| formula | space group | method | mean atomic volume [Å^3/atom] |
|---|---|---|---|
| CsCaSb | P4/nmm | optB88-vdW | 42.6 |